Calculated properties

H2 on an isolated monolayer of WS2, adsorbed without dissociation, 0.72/nm²
functional: r2SCAN+rVV10
closest-contact distance between adsorbate H and surface S atoms not bonded to each other: 3.39 Å
largest change in H–H bond distance upon adsorption: 0.002 Å

reaction Rh(C2H4)2(acac)* → Rh(CH3C(O)CHC(CH2)O)(C2H4)2* + H* on Rh(111) precovered with 15.9 Si per nm², 1.57 nm² cell, acac: acetylacetonate
functional: RPBE//rev-vdW-DF2
remark: this method puts whole depositions too far uphill
ΔE_rxn (species adsorbed separately): 0.36 eV

amorphous MgAl2O4 network, one triplet O2 molecule, static geometry at the minimum-energy site of one simulation cell, centre 2.22 Å from the closest atom of the guest-free glass, closest contact O···O = 2.44 Å
functional: r2SCAN+rVV10
remark: a learned potential made the glass; the search can miss sites where the gas takes an electron or reacts
highest harmonic vibrational wavenumber of the guest in the rigid glass: 1520 1/cm
2nd highest harmonic frequency from the guest-only partial Hessian: 290 1/cm
rigid-host harmonic frequency ω of guest mode 3 (in descending order of frequency): 250 1/cm
4th highest guest harmonic frequency in the frozen-host approximation: 220 1/cm
5th highest guest harmonic frequency in the frozen-host approximation: 150 1/cm
6th highest guest harmonic frequency in the frozen-host approximation: 150 1/cm

Ru2Al3 (I4/mmm, no. 139), vacancy-mediated migration of Ir, at a Ru lattice site with a paired Ru vacancy, rich limits bounded by the pure elements or by spontaneously forming vacancies, no competing compounds included
functional: optB86b-vdW on r2SCAN geometries
remark: the same calculation in r2SCAN missed its lab check; diffusion in real samples may be far faster
activation energy for diffusion including vacancy formation in the ruthenium-rich limit: 5.65 eV
activation energy for diffusion including vacancy formation in the aluminum-rich limit: 3.98 eV

H3O⁺-assisted cleavage of the Ga–O bond by HF in water for the Ga(OH)2(H2O)-OGa(OH)2(H2O) cluster model of Ga2O3, 3 extra explicit H2O, [preassociated etchant] = 1 M, via initial coordination of the entering group to the metal
functional: ωB97M-V/SMD//B3LYP-D4
remark: this method missed its lab check; includes the metal's uptake of water; the metal may hold too few waters; forms with a further bridge, which can be much lower, were left out
ΔGRC relative to isolated reactants (T = 25 °C): -57.0 kJ/mol
ΔG‡(TS1) vs. separated reactants (Ga–F formation, 25 °C): -39.6 kJ/mol
Gibbs free energy of the product complex relative to the separated reactants at 25 °C: -71.3 kJ/mol

O-covered W(110) (0.50 ML, threefold sites, 2×1), surface W atom (bonded to 2 O and 10 W, and to N of the adsorbate; 1.1 Å below the adsorbate-free surface's top heavy atom) beside the adsorbed product of the step N2H4 → NHNH2* + H* (N2H4 dissociates at a bond to H), adsorbed at a surface density of 0.88 × 10¹⁴ per cm²
functional: r2SCAN+rVV10
remark: the product may have lower forms
minimum bond distance r_min(W–O): 2.05 Å
largest bonded W–O distance: 2.12 Å
smallest bonded W–W distance: 2.66 Å
maximum bond distance r_max(W–W): 3.19 Å
r(W_surf–N_ads): 2.17 Å

non-crystalline In-Ga oxide of metal composition In:Ga = 1:5, O atom (bonded to 1 In and 2 Ga at 1.88 to 2.06 Å), defect-free, melt-quenched sample 7
functional: LAK on r2SCAN geometries
remark: such values missed their lab check; a learned potential made the glass
¹⁷O NMR quadrupolar coupling parameter C_Q: 5.96 MHz

clean Ge(001)-(2×1), reaction GeH4(g) → GeH3* + H* (dissociative adsorption; GeH3 goes to the B atom and H to the Ge atom) at the two atoms of one dimer (bare Ge and bare B), A = 2.56 nm² per surface cell
functional: HSE06-D3(BJ)//r2SCAN+rVV10
remark: r2SCAN+rVV10 missed its lab check on barriers; a barrierless path may exist; one fragment hasn't reached its own site; other bonds change too; the saddle may be that of another motion
reverse reaction barrier: 1.00 eV

the aqueous conversion of [Y(C2HO4)(H2O)6]²⁺ (square antiprismatic, singlet, ligand bound by 2 carboxyl O, protonated at carboxyl O) to [Y(C2HO4)(H2O)8]²⁺ (capped square antiprismatic, singlet, ligand bound by 1 carboxyl O, protonated at carboxyl O), balanced by liquid water; ligand, in any protonation state: oxalate
functional: ωB97M-V/SMD//B3LYP-D4 with no outer waters
remark: not checked against measurements
ΔG° at 25 °C: 25.6 kJ/mol

GaN(10-10) (clean surface), C atom (bonded to H and 2 C, and to N of the surface) of intact adsorbed RuCp2, adsorbed at a surface density of 1.01 × 10¹⁴ per cm²
functional: r2SCAN+rVV10
remark: partly dissociated, with a bond stretched by over 18%
bond length d(C-H): 1.13 Å
bond distance R(C–C): 1.52 Å
bond length between adsorbate C and surface N: 1.48 Å
height along the surface normal, measured from the adsorbate-free slab's topmost heavy atom: 1.4 Å

the reaction Ru(dmbd)(CO)3* + O* → Ru(CO)3* + CH3C(CH2)C(CH3)CH2O* on Ru(10-15), dmbd: 2,3-dimethylbutadiene
functional: harmonic transition-state theory on optB88-vdW//rev-vdW-DF2
remark: the same calculation in rev-vdW-DF2 missed its lab check on barriers; the barrier may be far too high, as the path may not begin at the reactant's lowest pose
base-10 logarithm of the per-site forward rate constant in s⁻¹ at 200 °C and unit coverages: -6.2
base-10 logarithm of the per-site forward rate constant in s⁻¹ at 300 °C and unit coverages: -2.7
base-10 logarithm of the per-site forward rate constant in s⁻¹ at 400 °C and unit coverages: -0.3
base-10 logarithm of the per-site reverse rate constant in s⁻¹ at 300 °C and unit coverages: -1.2

monoclinic hafnia (P2_1/c, no. 14), Cr substituting for Hf, 300 K, defect conc. 1E20/cm3, q = -1, 3 unpaired e⁻, relaxation-time approx., excl. free-carrier scattering
functional: r2SCAN + T-matrix and Boltzmann transport
remark: this method missed its lab check on dopants that give free carriers; the defect's scattering is probably a little low; leaves out scattering by the defect's spin or reorientation; the host's anharmonic force constants fit less well than usual
50% accumulation frequency of the lattice thermal conductivity: 2.2 THz
phonon MFP at 50% thermal conductivity accumulation: 43 nm

Si0.5Ge0.5(100)-(2×1), with one H on each dimer atom, etch step (*GeH)(*Si)2Si(OH) + H2O(g) + H2O(g) → (*GeH)(*Si)Si(OH)2 + *SiH + H2O(g) (H2O breaking the Si-Si back bond, with a second H2O as the proton's relay), at the Si that starts bonded to O at 1.66, Si at 2.35, Si at 2.36 and Ge at 2.47 Å, whose 2.36 Å bond breaks, 1.22 nm² cell
functional: transition-state theory on r2SCAN+rVV10
remark: this method missed its lab check on barriers; one random arrangement of the alloy
log10 k (k in s⁻¹, reaction from the adsorbed state, 25 °C): -12.7
log10 k (k in s⁻¹, reaction from the adsorbed state, 250 °C): -2.6
log10 k (k in s⁻¹, reaction from the adsorbed state, 600 °C): 2.7

AlN(10-10) passivated with one OH group per top-layer Al and one H atom per top-layer N, reaction O-H* + TiCl4 → O-TiCl3* + HCl (first ligand exchange), in-plane supercell area of 0.93 nm²
functional: RPBE//r2SCAN+rVV10
remark: r2SCAN+rVV10 missed its lab check on barriers; a higher saddle may lie on the way; other bonds change too
E_act from the largest minimum-to-saddle rise: 0.72 eV
energy of the activated complex with the isolated reactants taken as zero: 0.74 eV
reverse activation energy (largest rise from a minimum to a saddle point): 0.51 eV

amorphous form of Ga2O3, O atom (bonded to 3 Ga; 2.48 Å from the defect) at interstitial H (charge +1; as a hydroxyl; nearest metals Ga at 2.3 Å, Ga at 2.6 Å, Ga at 2.7 Å, Ga at 2.7 Å and Ga at 2.9 Å)
functional: r2SCAN meta-GGA
remark: such values missed their lab check; a learned potential made the glass
¹⁷O NMR quadrupolar coupling parameter C_Q: 4.54 MHz
asymmetry ηQ of the quadrupole coupling tensor: 0.76

heavily tantalum-doped β-Ga2O3 (C2/m) with dopants occupying 4.17% of the gallium sites (1.6×10²¹ atoms/cm³), neutral dopant in a periodic supercell, site coordinated by 6 O, undoped r2SCAN lattice parameters, Cs site symmetry, without SOC
functional: LAK on r2SCAN geometries
remark: the same calculation in HSE06 missed its lab check
Burstein–Moss shift of the undoped host at the same electron concentration in the rigid-band approximation: 1.350 eV
rigid-band electron optical effective mass of the undoped host at equal carrier density: 0.483 m_0
unscreened ħω_p (undoped host, rigid bands, same electron concentration): 2.13 eV

single Au atom inserted into an amorphous SiN:H network with 20 at.% H, averaged over the lowest-energy site in each cell
functional: PBEsol on r2SCAN geometries
remark: not checked against measurements; the glass is a bond-switching model; the guest binds to a flaw of the glass in some cells; this method may prefer other sites
(1+/1-) CTL above the VBM: 1.89 eV

a-InGaZnO (In:Ga:Zn = 3:1:1), O atom (bonded to 2 In and 1 Ga; 2.83 Å from the defect) at an O vacancy (charge 0; the missing O was bonded to 1 In and 2 Ga; nearest metals In at 1.5 Å, Ga at 1.6 Å, Ga at 2.4 Å, Zn at 2.7 Å and In at 3.4 Å)
functional: LAK on r2SCAN geometries
remark: such values missed their lab check; a learned potential made the glass
¹⁷O NMR quadrupolar coupling parameter C_Q: 4.01 MHz

WCl6* on N(CH3)2-precovered Si-terminated t-WSi2(112) (3.2 N(CH3)2 per nm²), in-plane cell area 1.24 nm²
functional: rev-vdW-DF2
remark: it may split as it lands
minimum adsorbate–surface Cl–Si distance: 2.27 Å
maximum W–Cl bond distance in the adsorbate: 2.64 Å

SiO2(101) (α-cristobalite, 4.9 single silanols/nm²), reaction Zn-O-H* + InMe3 → Zn-O-InMe2* + CH4 (next cycle's ligand exchange; following O-H* + ZnMe2 → O-ZnMe* + CH4 and then O-ZnMe* + H2O → O-Zn(OH)* + CH4; the grafted Zn is bonded to one O and one OH of the surface), in-plane supercell area of 1.63 nm²
functional: RPBE//r2SCAN+rVV10
remark: r2SCAN+rVV10 missed its lab check on barriers; a lower path may exist
activation energy Ea measured from the adsorbed state: 1.05 eV
energy of the activated complex with the isolated reactants taken as zero: 0.88 eV

cubic yttria (Ia-3, no. 206), Ca substituting for Y adjacent to Si substituting for Y, charge 0, C1 symmetry, local vibrational mode: the 2nd highest of 4, mainly a stretch of O-Si
functional: r2SCAN meta-GGA
fraction of the mode's kinetic energy on an O atom 1.69 Å from the defect's Si (largest fraction among 3 such atoms): 0.44
fraction of the mode's kinetic energy localized on the defect's Si atom: 0.35
fraction of the mode's kinetic energy on an O atom 1.69 Å from the defect's Si (2nd largest fraction among 3 such atoms): 0.09
kinetic energy distribution (KED) fraction for the 3rd most contributing of 3 O atoms located 1.69 Å from the defect Si: 0.05
angular deviation from ⟨110⟩ of the motion of the silicon atom in the defect: 15 °

H/4H-SiC(0001) at a coverage of one H on every surface Si site, etch step (*C)3Si• + Br2(g) → (*C)3SiBr + Br(g) (the dangling bond taking Br from Br2), simulation cell of 0.98 nm²
functional: HSE06-D3(BJ)//r2SCAN+rVV10 with a ωB97M-V cluster correction
remark: not checked against measurements; on the hexagonally stacked one of this polytype's two terraces; without the halogen atom's spin-orbit coupling
energy of reaction for infinitely separated reactants and products: -2.40 eV
E(adsorbed products) − E(separated reactants): -2.62 eV

gas-phase dissociation Sn(OH)(iPr-amd)⁺ → Sn(iPr-amd) + OH⁺, iPr-amd: N,N'-diisopropylacetamidinato
functional: ωB97M-V//ωB97X-D3(BJ)
remark: not checked against measurements
ΔE of dissociation at 0 K: 9.65 eV

unsupported (101) nanosheet comprising 6 cationic layers of t-Hf0.5Zr0.5O2 (P42/nmc), indexed on a 3.6 × 3.6 × 5.2 Å cell, Hf and Zr in alternate planes, with 2 H2O taken up on each face, doped with 1 Ti for Hf per 45 Å² cell, dopants in the middle layers
functional: r2SCAN on r2SCAN+rVV10 geometries
remark: not checked against measurements; the doped film is only metastable
solution energy relative to rutile TiO2 and monoclinic HfO2: 0.190 eV per Ti